Computed values

At the HSE06 level, Pt4Co4Si3Ge in Pm, No. 6 (remark: doubtful: it includes the strain energy of another functional's geometry) shows an E_form of -0.51 eV atom⁻¹.
At the OFR2 level, SnAu in Pm-3m, No. 221 shows an E_form of 0.03 eV atom⁻¹. Experimentally, SnAu (Δ, P63/mmc) has a formation enthalpy of -30.45 kJ/mol, or -0.1578 eV/atom (273 K).
According to MACE-MPA-0 (machine-learned potential), low-temperature monoclinic BaBiO3 in P21/c has an E_form of -1.98 eV atom⁻¹.
According to vdW-DF2, C10H4Cl2N4Se4 in P21/c, No. 14 (remark: doubtful: it includes the strain energy of another functional's geometry) has an E_form of 0.09 eV atom⁻¹.
At the HSE06 level, V5PtC2 in Immm, No. 71 shows an E_form of -0.57 eV atom⁻¹.
At the r2SCAN level, Pt2NiSn in P4/mmm, No. 123 shows an E_form of -0.35 eV atom⁻¹.
At the r2SCAN level, Hf2ZrScNb4 in Cm, No. 8 shows an E_form of 0.11 eV atom⁻¹.
According to PET-OMat-S (machine-learned potential), MnFe5Ga4 in P4/mmm, No. 123 has an E_form of -0.04 eV atom⁻¹.